Formula, Symmetry, Method, Cell volume per atom [Å³/atom]
InMgCaSr, "F4̄3m, No. 216", DFT (r2SCAN), 31.7
Yb₃SbIBr₂, "P4/mmm, No. 123", r²SCAN+rVV10, 32.0
Cr₆TiP₄, "P6̄m2, No. 187", DFT (r2SCAN), 12.7
AmCrCaO₄, "P1̄, No. 2", r²SCAN+U, 12.5
GaPtV₂, "P4/mmm, No. 123", DFT (r2SCAN), 14.3
Ga₄Ru₅Ge, "P4/mmm, No. 123", DFT (r2SCAN), 13.5
Ca2Cu3Ga6, P-62m, DFT (r2SCAN), 18.1
MnLiRb₂Cl₅, "Cmc2₁, No. 36", r²SCAN+U+rVV10, 26.6